Computed values

At the DFT-PBEsol level, ZnO (space group F-43m) shows a lattice parameter along the a axis of 4.559 angstrom, a density of 5.706 g/cm³ and an avg. NN distance rNN of 1.974 angstrom. As measured, it has a = 4.47 Å (zinc-blende). As measured, ZnO (zincite, P63mc) has a density of 5.675 g/cm³ (at STP).